Computed values

| formula | case | functional | remark | result |
|---|---|---|---|---|
| N-doped 3C-SiC (F-43m, 7.6×10²⁰ cm⁻³, 1.56% of Si sites substituted) | periodic array of neutral dopants, at the undoped r2SCAN lattice, site symmetry 3m, no spin-orbit coupling | LAK on r²SCAN geometries | not checked against measurements | minority-spin VB edge shift (doped − undoped), lowest split level -0.192 eV; minority-spin spectral weight of the lowest VBM sublevel 19 %; change in energy with doping of the next-to-lowest level split from the top of the valence band, for minority spin -0.002 eV; spectral weight of the next-to-lowest minority-spin level formed by the splitting of the top of the valence band 65 %; shift on doping of the third-lowest level into which the valence band edge splits (minority spin) 0.573 eV; spectral weight of the third-lowest level into which the valence band edge splits (minority spin) 13 % |
| 3C-SiC (space group F-43m) doped with 1.5×10²¹ cm⁻³ Sb occupying 3.12% of the C sites | periodic array of neutral dopants, at the undoped r2SCAN lattice, no spin-orbit coupling | HSE06 on r²SCAN geometries | not checked against measurements | shift of the lowest VBM sublevel (doped − undoped) -0.482 eV; spectral weight w of the lowest-lying state split from the VB edge 45 %; energy shift upon doping of the second-lowest component of the split valence band maximum 0.434 eV; spectral weight (SW) of the second lowest of the levels split from the top of the valence band 52 % |